Compound; Case; Method; Remark; Result
SiO2 glass of ordinary density modelled by the bond-switching method; one CO molecule, at one cell's bottleneck, in a ring of 7 Si and 7 O atoms, centred 2.36 Å from the nearest atom of the undisturbed glass, closest contact C to O 2.57 Å, at the transition state; r²SCAN+rVV10; the glass is a bond-switching model; "largest harmonic wavenumber of the guest species with the host immobilized 2150 cm⁻¹; 2nd highest guest harmonic frequency in the frozen-host approximation 250 cm⁻¹; 3rd highest guest harmonic frequency in the frozen-host approximation 230 cm⁻¹; rigid-host harmonic frequency ω of guest mode 4 (in descending order of frequency) 210 cm⁻¹; rigid-host harmonic frequency ω of guest mode 5 (in descending order of frequency) 190 cm⁻¹"
amorphous Si42C10O64 cell representing H-free SiOC with 9 at.% C; one CO2 molecule, at one cell's bottleneck, in a ring of 7 Si and 7 O atoms, centred 2.27 Å from the nearest atom of the undisturbed glass, closest contact C to O 2.43 Å, at the transition state; r²SCAN+rVV10; "the glass is a bond-switching model; for the intact gas, which may also react with the glass"; "largest harmonic wavenumber of the guest species with the host immobilized 2410 cm⁻¹; 2nd highest guest harmonic frequency in the frozen-host approximation 1350 cm⁻¹; 3rd highest guest harmonic frequency in the frozen-host approximation 640 cm⁻¹; rigid-host harmonic frequency ω of guest mode 4 (in descending order of frequency) 620 cm⁻¹; rigid-host harmonic frequency ω of guest mode 5 (in descending order of frequency) 280 cm⁻¹; rigid-host harmonic frequency ω of guest mode 6 (in descending order of frequency) 230 cm⁻¹"